First-principles data

An S atom (in C2H5S; bonded to C, and to 4 Ti of the surface) of reacted EtSH (split into C2H5S (on Ti) and H (on Ti)) on bare Ti(0001) (coverage 0.84 per nm²) was studied in r2SCAN on r2SCAN+rVV10 geometries (remark: other products may be lower), where its Bader charge of S (ground state) equals -0.97 e, its Bader charge of S (with the core hole, counting its charge) equals -0.76 e and its adsorbate's gain of Bader electrons with the core hole (which overstates the charge transfer) equals 0.65.